DFT results

When nitrogen vacancy near the Si$_3$N$_4$/Si(111) interface (3.6 Å into the amorphous Si3N4 from interface 2, at a site bonded to 3 Si) is calculated with HSE06 (remark: one site in one model; one charge is only metastable; the glass itself may hold the carrier; includes a wider rearrangement of the stack; its rebonding leaves an atom further out short of a bond; not converged with the cell's size; this method missed its lab check), the Fermi level above the amorphous Si$_3$N$_4$ VBM at which charge states +1 and -1 have equal formation energy is 2.55 eV and the (+1/-1) charge transition level below the CBM of amorphous Si$_3$N$_4$ is 1.90 eV.
When a-In-Zn-O (In:Zn = 2:1) containing an F_i defect (at a site where it rests at charge -1 as a fluoride ion, with F bonded to In at 2.13 Å, Zn at 2.25 Å, Zn at 2.30 Å, Fermi level at the conduction band minimum, against ½F2) is calculated with HSE06 (remark: a learned potential made the glass; not checked against measurements; one site in one model), the formation energy of the defect in the -1 charge state is -2.89 eV.
When O bound to the Si vacancy in Mo$_3$Si [#223] (O next to 4 Mo, one Mo atom moved from its own site to a site of Si) is calculated with r2SCAN (remark: rough, from a coarse k-mesh), the relaxation volume is 3.5 Å³.
We ran r2SCAN on an interstitial O$_2$ molecule in a-GaZnO with Ga:Zn = 1:5 (charge -1, as a superoxide ion, with O bonded to Zn at 2.05 Å, and O bonded to Zn at 2.02 Å) (remark: a learned potential made the glass) and found that its O–O bond length is 1.333 Å, its largest harmonic vibrational wavenumber with only the defect atoms free to move is 1174 cm^-1 and its mean q$_{Bader}$ of that O is -0.40 e.